| Formula | Case | Method | Remark | Result |
|---|---|---|---|---|
| amorphous In-Ga oxide (In:Ga = 3:1) | O atom (bonded to 2 In and 2 Ga; 3.97 Å from the defect) at an O vacancy (charge +2; the missing O was bonded to 3 In and 1 Ga; nearest metals In at 1.9 Å, In at 2.2 Å, Ga at 2.4 Å, In at 2.6 Å and In at 3.3 Å) | LAK on r2SCAN geometries | such values missed their lab check; a learned potential made the glass | nuclear quadrupole coupling constant C_Q of ¹⁷O 2.67 MHz |
| amorphous indium-zinc oxide (2:1 In:Zn) | O atom (bonded to 2 In and 2 Zn; 3.68 Å from the defect) at an O vacancy (charge +2; the missing O was bonded to 3 In and 1 Zn; nearest metals Zn at 2.0 Å, In at 2.4 Å, In at 2.5 Å, In at 2.6 Å and In at 3.3 Å) | LAK on r2SCAN geometries | such values missed their lab check; a learned potential made the glass | nuclear quadrupole coupling constant C_Q of ¹⁷O -1.11 MHz |
| amorphous In-Ga-Zn oxide (In:Ga:Zn = 2:1:3) | O atom (neighbours Ga at 1.84 Å (which has 4 O), Ga at 1.86 Å (5 O), Zn at 1.92 Å (3 O); 2.78 Å from the defect) at interstitial H (charge -1; as H on metal; nearest metals Zn at 1.6 Å, Zn at 1.7 Å, Ga at 2.5 Å, Zn at 2.5 Å and Ga at 3.0 Å) | DFT-r2SCAN | such values missed their lab check; a learned potential made the glass; usually not the lowest form at this charge | nuclear quadrupole coupling constant C_Q of ¹⁷O -4.53 MHz; η (EFG) 0.62 |
| amorphous Ga-Zn oxide (Ga:Zn = 1:1) | O atom (bonded to 1 Ga and 2 Zn at 1.79 to 1.94 Å), defect-free, quenched sample 6 | DFT-r2SCAN | such values missed their lab check; a learned potential made the glass | nuclear quadrupole coupling constant C_Q of ¹⁷O 4.50 MHz; η (EFG) 0.62 |
| amorphous gallium-zinc oxide (1:5 Ga:Zn) | O atom (bonded to 1 Ga and 2 Zn at 1.82 to 2.04 Å), quenched, defect-free, sample ID 3 | DFT-r2SCAN | such values missed their lab check; a learned potential made the glass; the sign means little, as η is near 1 | nuclear quadrupole coupling constant C_Q of ¹⁷O 4.69 MHz; η (EFG) 0.92 |
| amorphous indium-zinc oxide (1:1 In:Zn) | O atom (bonded to 1 In and 3 Zn at 2.04 to 2.14 Å), quenched, defect-free, sample ID 6 | HSE06 on r2SCAN geometries | such values missed their lab check; a learned potential made the glass | nuclear quadrupole coupling constant C_Q of ¹⁷O -2.72 MHz |
| amorphous Ga2O3 (a-Ga2O3) | O atom (bonded to 3 Ga at 1.85 to 1.92 Å), quenched, defect-free, sample ID 8 | DFT-r2SCAN | such values missed their lab check; a learned potential made the glass | nuclear quadrupole coupling constant C_Q of ¹⁷O 4.60 MHz; η (EFG) 0.30 |
| a-InGaZnO (In:Ga:Zn = 1:1:2) | O atom (bonded to 2 In, 1 Ga and 1 Zn; 3.59 Å from the defect) at interstitial H (charge -1; as a hydroxyl; nearest metals Zn at 2.5 Å, Zn at 2.6 Å, Zn at 2.6 Å, Zn at 2.6 Å and In at 2.7 Å) | HSE06 on r2SCAN geometries | such values missed their lab check; a learned potential made the glass; it may ionize in a larger cell; metals trap two of the electrons, and in HSE06 such forms are almost never as stable as charge +1; includes a lasting rearrangement of the glass | nuclear quadrupole coupling constant C_Q of ¹⁷O 2.75 MHz |
| amorphous In-Ga-Zn oxide (In:Ga:Zn = 3:1:2) | O atom (bonded to 1 In and 2 Ga; 3.02 Å from the defect) at interstitial H (charge +1; as a hydroxyl; nearest metals Zn at 2.3 Å, Zn at 2.5 Å, Zn at 2.8 Å, Ga at 3.1 Å and Zn at 3.1 Å) | DFT-r2SCAN | such values missed their lab check; a learned potential made the glass | nuclear quadrupole coupling constant C_Q of ¹⁷O 5.33 MHz; η (EFG) 0.75 |
| a-InGaZnO (In:Ga:Zn = 3:2:1) | O atom (bonded to 2 In and 1 Ga at 1.85 to 2.19 Å), quenched, defect-free, sample ID 6 | DFT-r2SCAN | such values missed their lab check; a learned potential made the glass | nuclear quadrupole coupling constant C_Q of ¹⁷O 4.69 MHz; η (EFG) 0.89 |
| a-InGaZnO (In:Ga:Zn = 1:3:6) | O atom (bonded to 1 Ga and 3 Zn; 3.09 Å from the defect) at an O vacancy (charge +2; the missing O was bonded to 4 Zn; nearest metals Zn at 2.1 Å, Zn at 2.6 Å, Zn at 2.8 Å, Zn at 2.9 Å and Ga at 3.5 Å) | HSE06 on r2SCAN geometries | such values missed their lab check; a learned potential made the glass | nuclear quadrupole coupling constant C_Q of ¹⁷O 4.14 MHz |
| amorphous In-Zn oxide (In:Zn = 5:1) | O atom (bonded to 2 In and 2 Zn at 1.94 to 2.12 Å), defect-free, quenched sample 4 | HSE06 on r2SCAN geometries | such values missed their lab check; a learned potential made the glass | nuclear quadrupole coupling constant C_Q of ¹⁷O 2.52 MHz |
| a-InGaZnO (In:Ga:Zn = 4:2:3) | O atom (neighbours In at 2.04 Å (which has 5 O), In at 2.07 Å (5 O), In at 2.13 Å (5 O); 3.8 Å from the defect) at an O vacancy with one H 2.2 Å away (charge -1; as H on metal; the missing O was bonded to 1 In, 1 Ga and 2 Zn; the metals nearest to the vacant site are Zn at 1.4 Å, Ga at 1.5 Å, Zn at 2.0 Å, In at 2.4 Å and Zn at 3.4 Å) | HSE06 on r2SCAN geometries | such values missed their lab check; a learned potential made the glass; it may ionize in a larger cell; metals trap two of the electrons, and in HSE06 such forms are almost never as stable as charge +1 | nuclear quadrupole coupling constant C_Q of ¹⁷O 4.13 MHz; η (EFG) 0.71 |
| a-InGaZnO (In:Ga:Zn = 1:4:1) | O atom (bonded to 2 Ga and 1 Zn; 3.93 Å from the defect) at interstitial H (charge +1; as a hydroxyl; nearest metals Ga at 2.3 Å, Ga at 2.6 Å, In at 2.7 Å, Zn at 3.0 Å and Ga at 3.2 Å) | HSE06 on r2SCAN geometries | such values missed their lab check; a learned potential made the glass | nuclear quadrupole coupling constant C_Q of ¹⁷O 5.22 MHz |
| amorphous In-Ga oxide (In:Ga = 1:5) | O atom (bonded to 1 In and 2 Ga; 3.32 Å from the defect) at an O vacancy (charge 0; the missing O was bonded to 2 In and 2 Ga; nearest metals Ga at 1.0 Å, Ga at 2.2 Å, In at 2.2 Å, In at 2.8 Å and Ga at 3.2 Å) | LAK on r2SCAN geometries | such values missed their lab check; a learned potential made the glass; the sign means little, as η is near 1 | nuclear quadrupole coupling constant C_Q of ¹⁷O -3.47 MHz |
| amorphous In-Zn oxide (In:Zn = 1:5) | O atom (of a hydroxyl; neighbours Zn at 1.92 Å (which has 4 O), Zn at 1.93 Å (3 O); H at 0.994 Å; 0.99 Å from the defect) at interstitial H (charge -1; as a hydroxyl; nearest metals Zn at 2.5 Å, Zn at 2.5 Å, Zn at 2.5 Å, Zn at 2.6 Å and Zn at 3.1 Å) | LAK on r2SCAN geometries | such values missed their lab check; a learned potential made the glass; it may ionize in a larger cell; metals trap two of the electrons, and in HSE06 such forms are almost never as stable as charge +1 | nuclear quadrupole coupling constant C_Q of ¹⁷O -5.06 MHz; η (EFG) 0.77 |
| amorphous InGaZnO4 (a-InGaZnO4) | O atom (bonded to 4 Zn; 3.19 Å from the defect) at an O vacancy with one H 3.5 Å away (charge -1; as H on metal; the missing O was bonded to 3 In and 1 Zn; the metals nearest to the vacant site are Zn at 1.5 Å, Zn at 1.7 Å, Zn at 1.8 Å, Zn at 2.4 Å and Zn at 3.2 Å) | DFT-r2SCAN | such values missed their lab check; a learned potential made the glass; metals trap two of the electrons, and in HSE06 such forms are almost never as stable as charge +1; includes a lasting rearrangement of the glass | nuclear quadrupole coupling constant C_Q of ¹⁷O 0.93 MHz; η (EFG) 0.70 |
| amorphous In-Ga-Zn oxide (In:Ga:Zn = 3:1:1) | O atom (bonded to 3 In; to 3 In and 1 Ga without the defect; 3.40 Å from the defect) at interstitial H (charge +1; as a hydroxyl; nearest metals In at 2.4 Å, Zn at 2.6 Å, In at 2.6 Å, In at 2.9 Å and Ga at 3.0 Å) | DFT-r2SCAN | such values missed their lab check; a learned potential made the glass | nuclear quadrupole coupling constant C_Q of ¹⁷O 4.08 MHz; η (EFG) 0.24 |
| amorphous In-Zn oxide (In:Zn = 1:3) | O atom (bonded to 1 In and 3 Zn; 3.69 Å from the defect) at an O vacancy (charge 0; the missing O was bonded to 2 In and 2 Zn; nearest metals Zn at 1.8 Å, In at 2.2 Å, In at 2.2 Å, Zn at 2.4 Å and Zn at 3.1 Å) | DFT-r2SCAN | such values missed their lab check; a learned potential made the glass; it may ionize in a larger cell | nuclear quadrupole coupling constant C_Q of ¹⁷O -2.60 MHz; η (EFG) 0.67 |
| amorphous indium-gallium oxide (2:1 In:Ga) | O atom (bonded to 4 In; 2.83 Å from the defect) at an O vacancy (charge +2; the missing O was bonded to 4 In; nearest metals In at 2.2 Å, In at 2.4 Å, In at 2.6 Å, In at 2.7 Å and In at 3.5 Å) | LAK on r2SCAN geometries | such values missed their lab check; a learned potential made the glass | nuclear quadrupole coupling constant C_Q of ¹⁷O 2.60 MHz |
| amorphous indium-gallium oxide (1:1 In:Ga) | O atom (bonded to 3 In and 1 Ga; 2.41 Å from the defect) at an O vacancy holding one H (charge +1; as H on metal; the missing O was bonded to 1 In and 2 Ga; nearest metals Ga at 1.9 Å, In at 2.2 Å, Ga at 2.4 Å, Ga at 2.9 Å and Ga at 3.5 Å) | DFT-r2SCAN | such values missed their lab check; a learned potential made the glass; the sign means little, as η is near 1 | nuclear quadrupole coupling constant C_Q of ¹⁷O -2.83 MHz; η (EFG) 0.90 |
| amorphous In-Ga-Zn oxide (In:Ga:Zn = 10:1:1) | O atom (bonded to 3 In at 2.04 to 2.12 Å), defect-free, quenched sample 6 | HSE06 on r2SCAN geometries | such values missed their lab check; a learned potential made the glass | nuclear quadrupole coupling constant C_Q of ¹⁷O 5.78 MHz |
| a-InGaZnO (In:Ga:Zn = 1:2:1) | O atom (bonded to 3 In and 1 Ga; to 2 In and 1 Ga without the defect; 3.33 Å from the defect) at interstitial H (charge -1; as a hydroxyl; nearest metals In at 2.7 Å, In at 2.9 Å, Ga at 3.1 Å, Ga at 3.2 Å and In at 3.2 Å) | DFT-r2SCAN | such values missed their lab check; a learned potential made the glass; metals trap two of the electrons, and in HSE06 such forms are almost never as stable as charge +1; includes a lasting rearrangement of the glass | nuclear quadrupole coupling constant C_Q of ¹⁷O 2.51 MHz; η (EFG) 0.87 |
| a-InGaZnO (In:Ga:Zn = 5:1:3) | O atom (bonded to 4 In; 2.97 Å from the defect) at an O vacancy holding one H (charge +1; as H on metal; the missing O was bonded to 2 In and 2 Zn; nearest metals Zn at 1.9 Å, Zn at 2.0 Å, In at 2.2 Å, In at 2.4 Å and Ga at 3.3 Å) | LAK on r2SCAN geometries | such values missed their lab check; a learned potential made the glass | nuclear quadrupole coupling constant C_Q of ¹⁷O 2.64 MHz |
| amorphous gallium-zinc oxide (5:1 Ga:Zn) | O atom (bonded to 3 Ga; 2.83 Å from the defect) at an O vacancy holding two H (charge +2; as one H on metal and a hydroxyl; the missing O was bonded to 3 Ga; nearest metals Ga at 1.8 Å, Ga at 1.8 Å, Ga at 2.5 Å, Ga at 3.3 Å and Ga at 3.4 Å) | LAK on r2SCAN geometries | such values missed their lab check; a learned potential made the glass | nuclear quadrupole coupling constant C_Q of ¹⁷O 5.95 MHz |
| a-InGaZnO (In:Ga:Zn = 2:3:1) | O atom (bonded to 1 In and 2 Ga; 3.08 Å from the defect) at an O vacancy holding one H (charge -1; as H on metal; the missing O was bonded to 1 In, 2 Ga and 1 Zn; nearest metals Ga at 1.6 Å, Ga at 1.8 Å, Zn at 2.5 Å, In at 2.8 Å and Ga at 3.3 Å) | LAK on r2SCAN geometries | such values missed their lab check; a learned potential made the glass; metals trap two of the electrons, and in HSE06 such forms are almost never as stable as charge +1 | nuclear quadrupole coupling constant C_Q of ¹⁷O 5.09 MHz |
| a-InGaZnO (In:Ga:Zn = 2:1:2) | O atom (bonded to 2 Ga and 1 Zn at 1.84 to 1.93 Å), quenched, defect-free, sample ID 6 | DFT-r2SCAN | such values missed their lab check; a learned potential made the glass | nuclear quadrupole coupling constant C_Q of ¹⁷O 4.69 MHz; η (EFG) 0.42 |
| amorphous indium-gallium oxide (1:2 In:Ga) | O atom (bonded to 2 In and 1 Ga; 2.69 Å from the defect) at interstitial H (charge +1; as a hydroxyl; nearest metals Ga at 2.2 Å, Ga at 2.4 Å, Ga at 2.5 Å, In at 2.9 Å and Ga at 3.3 Å) | DFT-r2SCAN | such values missed their lab check; a learned potential made the glass | nuclear quadrupole coupling constant C_Q of ¹⁷O 5.99 MHz; η (EFG) 0.21 |
| amorphous gallium-zinc oxide (2:1 Ga:Zn) | O atom (bonded to 2 Ga; 1.65 Å from the defect) at interstitial H (charge +1; as a hydroxyl; nearest metals Zn at 2.3 Å, Ga at 2.4 Å, Zn at 2.5 Å, Ga at 2.7 Å and Ga at 3.2 Å) | HSE06 on r2SCAN geometries | such values missed their lab check; a learned potential made the glass; includes a lasting rearrangement of the glass | nuclear quadrupole coupling constant C_Q of ¹⁷O -4.41 MHz |
| a-InGaZnO (In:Ga:Zn = 4:1:1) | O atom (bonded to 4 In at 2.10 to 2.46 Å), quenched, defect-free, sample ID 6 | DFT-r2SCAN | such values missed their lab check; a learned potential made the glass; the sign means little, as η is near 1 | nuclear quadrupole coupling constant C_Q of ¹⁷O -1.29 MHz; η (EFG) 1 |
| amorphous gallium-zinc oxide (1:2 Ga:Zn) | O atom (bonded to 1 Ga and 3 Zn at 1.87 to 2.06 Å) (the lower in coupling of 2 such), quenched, defect-free, sample ID 6 | HSE06 on r2SCAN geometries | such values missed their lab check; a learned potential made the glass | nuclear quadrupole coupling constant C_Q of ¹⁷O -3.81 MHz |
| amorphous indium-zinc oxide (1:2 In:Zn) | O atom (bonded to 2 In and 2 Zn; 2.78 Å from the defect) at an O vacancy (charge 0; the missing O was bonded to 5 Zn; nearest metals Zn at 1.7 Å, Zn at 1.8 Å, Zn at 2.0 Å, Zn at 2.1 Å and Zn at 2.5 Å) | HSE06 on r2SCAN geometries | such values missed their lab check; a learned potential made the glass; it may ionize in a larger cell | nuclear quadrupole coupling constant C_Q of ¹⁷O -1.55 MHz |